DFT results

formula, symmetry, system, theory, remark, result
SnGeSeTe, -, "sheet, -0.8% uniaxial strain along a shortest lattice vector", rev-vdW-DF2, -, "strain energy 0.084 meV atom⁻¹; in-plane uniaxial stress (+ tensile, − compressive) -0.291 N/m"
monoclinic Ge11Si, Cm, -0.5% biaxial strain parallel to (010), GFN1-xTB (tight binding), -, strain energy 0.448 meV atom⁻¹; ⟨σ_∥⟩ (tension positive) -0.608 GPa
orthorhombic Hf3TiVN5, Imm2, "ε_[010] = -1%, uniaxial", PET-MAD-S 1.6 (machine-learned potential), -, strain energy 1.913 meV atom⁻¹; uniaxial normal stress (compression negative) -5.616 GPa
orthorhombic B3PAs2, Imm2, +2.4% biaxial strain parallel to (100), PBEsol+D3(BJ), -, strain energy 17.04 meV atom⁻¹; ⟨σ_∥⟩ (tension positive) 8.788 GPa
2H delafossite copper aluminum oxide, -, "+2.4% biaxial strain parallel to (0001), zero out-of-plane strain", PBEsol+D3, -, strain energy 12.28 meV atom⁻¹; ⟨σ_∥⟩ (tension positive) 8.025 GPa
monoclinic Cu2Sc2S3Se, C2, "ε_[100] = -2%, uniaxial", DFT (PBEsol), -, strain energy 0.737 meV atom⁻¹
cubic Pb2TiSnO6, Fm-3m, "+2% strain along the [110] axis, no transverse cell relaxation", DFT (PBEsol), -, strain energy 2.828 meV atom⁻¹; uniaxial normal stress (compression negative) 3.785 GPa
hexagonal WSnS4, P-6m2, "+2.4% biaxial strain parallel to (0001), zero out-of-plane strain", PBE+D3(BJ), -, strain energy 16.43 meV atom⁻¹; ⟨σ_∥⟩ (tension positive) 5.452 GPa
orthorhombic Ba2TiSnO6, Pmm2, +0.75% biaxial strain parallel to (001), MACE-MPA-0 (machine-learned potential), -, strain energy 1.335 meV atom⁻¹; ⟨σ_∥⟩ (tension positive) 2.009 GPa
tetragonal barium ditelluride, I4/mcm, -1% biaxial strain parallel to (001), PET-OMAD-S (machine-learned potential), -, strain energy 1.254 meV atom⁻¹; ⟨σ_∥⟩ (tension positive) -0.539 GPa
stannite Cu2HgSnSe4, -, "ε_[001] = +1.5%, uniaxial", SevenNet-l3i5 (machine-learned potential), -, strain energy 0.549 meV atom⁻¹; uniaxial normal stress (compression negative) 0.466 GPa
ordered InSe0.5S0.5, -, "sheet, +2% in-plane biaxial strain", DFT (PBE), -, strain energy 4.652 meV atom⁻¹; mean in-plane 2D stress (positive = tensile) 1.270 N/m
orthorhombic Ba2PdO3, Immm, -1.5% biaxial strain parallel to (001), MACE-MPA-0 (machine-learned potential), -, strain energy 3.601 meV atom⁻¹; ⟨σ_∥⟩ (tension positive) -2.196 GPa
WMoS4, -, "sheet, +1.5% uniaxial strain in its plane, at right angles to a shortest lattice vector, other dimensions held", DFT (PBEsol), -, "strain energy 2.698 meV atom⁻¹; in-plane uniaxial stress (+ tensile, − compressive) 2.112 N/m"
orthorhombic ordered Si0.5Ge0.5, Imm2, -2% biaxial strain parallel to (001), Tersoff (force field), -, strain energy 10.22 meV atom⁻¹; ⟨σ_∥⟩ (tension positive) -3.933 GPa
hexagonal ordered Hg0.5Zn0.5S, P63mc, [1-100]–[0001] shear strain: +2.25%, Stillinger-Weber (force field), -, strain energy 0.810 meV atom⁻¹; shearing stress (τ) 0.506 GPa
tetragonal VAu4, I4/m, -2.4% biaxial strain parallel to (110), DFT (PBE), doubtful, strain energy 9.798 meV atom⁻¹
trigonal ordered CdSe0.5Te0.5, P3m1, +0.8% biaxial strain parallel to (0001), bond-order (force field), -, strain energy 1.091 meV atom⁻¹; ⟨σ_∥⟩ (tension positive) 0.686 GPa
orthorhombic silica, Pna21, "+1.6% strain along the [001] axis, no transverse cell relaxation", MACE-MPA-0 (machine-learned potential), -, strain energy 0.803 meV atom⁻¹; uniaxial normal stress (compression negative) 1.019 GPa
rhombohedral BiAlO3, R3c, -1% biaxial strain in the (0001) plane, CHGNet 0.3.0+D3(BJ) (machine-learned potential), -, strain energy 1.697 meV atom⁻¹; ⟨σ_∥⟩ (tension positive) -2.033 GPa
orthorhombic RuSbAs, Pmn21, -1% biaxial strain parallel to (010), DFT (PBE), -, strain energy 3.758 meV atom⁻¹; ⟨σ_∥⟩ (tension positive) -3.051 GPa
orthorhombic Ga3AlP3As, Amm2, "ε_[100] = +1.2%, uniaxial", PET-OMAD-S+D3(BJ) (machine-learned potential), -, strain energy 0.974 meV atom⁻¹; uniaxial normal stress (compression negative) 1.300 GPa
GeBiSbS4, -, "sheet, +2% in-plane biaxial strain", MACE-MPA-0 (machine-learned potential), -, strain energy 5.044 meV atom⁻¹; mean in-plane 2D stress (positive = tensile) 2.012 N/m
WSeTe, -, "sheet, +3% biaxial strain in its plane", Stillinger-Weber (force field), -, strain energy 22.59 meV atom⁻¹; mean in-plane 2D stress (positive = tensile) 3.368 N/m